DFT results

formula & space group & system & functional & remark & result \\
\hline
MgNi$_{3}$ & P-4m2 & - & DFT-PBEsol & - & electronic DOS in a window of about ±0.4 eV centered on the Fermi energy 1.171 states/eV per atom; polycrystalline shear modulus in the Voigt-Reuss-Hill approximation 77.45 GPa; E$_{Hill}$ 199.2 GPa; stiffness matrix element C11 267.8 GPa; stiffness matrix element C12 85.67 GPa; stiffness matrix element C13 114.2 GPa \\
Hf$_{2}$MoN$_{3}$ & P-6m2 & N-site C ($\mathrm{C_{N}}$) (site 3 of 3), site fraction 1/24 & HISS & - & electronic DOS in a window of about ±0.4 eV centered on the Fermi energy 0.353 states/eV per atom \\
YAuSi & P-6m2 & neutral Au vacancy ($\mathrm{V_{Au}}$), periodic cell with 36 atoms & DFT-PBEsol & doubtful: it relaxed to a cell whose proportions differ from the given one's by over 8% & electronic DOS in a window of about ±0.4 eV centered on the Fermi energy 0.531 states/eV per atom \\
Ba$_{2}$As & Fm-3m & neutral Ba vacancy ($\mathrm{V_{Ba}}$), periodic cell with 24 atoms & HISS & - & electronic DOS in a window of about ±0.4 eV centered on the Fermi energy 0.528 states/eV per atom \\
BaIrNiZn & R3m & Zn-site Mg ($\mathrm{Mg_{Zn}}$), site fraction 1/8 & DFT-r2SCAN & - & electronic DOS in a window of about ±0.4 eV centered on the Fermi energy 0.618 states/eV per atom \\
NbRh$_{2}$Cu & P4/mmm & neutral Nb on the Cu site ($\mathrm{Nb_{Cu}}$), periodic cell with 32 atoms & DFT-HSE06 & - & electronic DOS in a window of about ±0.4 eV centered on the Fermi energy 0.289 states/eV per atom \\
CaCu$_{3}$O$_{4}$ & Cmmm & O-site S ($\mathrm{S_{O}}$), 12.5% S doping & DFT-PBEsol & - & electronic DOS in a window of about ±0.4 eV centered on the Fermi energy 0.347 states/eV per atom; net magnetic moment of the simulation cell (spin only) 0.000 μB; maximum site-projected spin moment 0.000 μB \\
YZr$_{3}$N$_{4}$ & Pm-3m & - & DFT (LDA) & - & electronic DOS in a window of about ±0.4 eV centered on the Fermi energy 0.298 states/eV per atom \\
V$_{2}$Ru$_{3}$Fe$_{3}$ & R3m & vanadium-site Ti ($\mathrm{Ti_{V}}$) (14-fold site), site fraction 1/8 & optPBE-vdW & - & electronic DOS in a window of about ±0.4 eV centered on the Fermi energy 0.871 states/eV per atom; spin polarization around the Fermi energy -6.01 %; net magnetic moment of the simulation cell (spin only) 35.4 μB; maximum site-projected spin moment 2.840 μB \\
B2 RhAl & Pm-3m & - & DFT-r2SCAN & - & electronic DOS in a window of about ±0.4 eV centered on the Fermi energy 0.307 states/eV per atom \\
Ca$_{4}$Pd$_{3}$Sb$_{8}$ & P-4m2 & Pd-site Au ($\mathrm{Au_{Pd}}$) (site 2 of 3), site fraction 1/6 & DFT-PBEsol & - & electronic DOS in a window of about ±0.4 eV centered on the Fermi energy 0.569 states/eV per atom \\
Mg$_{11}$AuZn$_{2}$Ga$_{2}$ & P1 & mid pair & DFT-r2SCAN & - & electronic DOS in a window of about ±0.4 eV centered on the Fermi energy 0.347 states/eV per atom \\